Simulation summary

Formula & Case & Functional & Remark & PE vs. resting slab + distant projectile [eV] \\
\hline
fluorinated monoclinic HfO2(-111), with 18.3 F per nm² & one impact of a neutral 25 eV Cl atom, incident along the normal, aimed at a point 0.1 Å from the highest Hf atom, on a line that passes 0.54 Å from F 1.8 Å above the top and 0.10 Å from Hf at the top, slab at 0 K, at the moment of the greatest force on the projectile & r2SCAN+rVV10 on r2SCAN geometries & not checked against measurements; one trajectory, not a mean & 9.24 \\
Si(100)-(2×1), with one H on each dimer atom & one impact of a neutral 50 eV Ar atom, incident along the normal, aimed at a point 0.1 Å from the middle of the widest gap between the top atoms, on a line that passes 1.91 Å from Si 1.2 Å below the top and 0.15 Å from Si 2.5 Å below the top, slab at 0 K, at the moment of the greatest force on the projectile & r2SCAN+rVV10 on r2SCAN geometries & not checked against measurements; one trajectory, not a mean & 24.15 \\